DFT results

Q: What does HISS give for ordered Cd0.25Hg0.75S in P-43m?
A: The computed lowest direct band-gap energy E_dir is 1.237 eV and the hole effective mass (harmonic mean over directions) is 0.246 m_0.

Task: estimate the MACE-MPA-0 (machine-learned potential) result for orthorhombic MnCoSi in Pnma (+1% uniaxial strain along [010]).
Answer: E(ε) − E(0) 0.430 meV atom⁻¹ and uniaxial stress σ (positive in tension) 1.167 GPa